DFT results

mixed Cl/CN-terminated Si(111) (Cl:CN = 2:1)
functional: PBEsol
grafting energy: -0.415 eV per site